Calculated properties

Ta3NbSe2 (P4mm), dilute W solute by r2SCAN+rVV10 => heat of solution of W on Ta's site 0.48 eV, heat of solution of W on Ta's site at saturation 0.72 eV, change of volume by one atom of W on Ta's site -0.9 Å³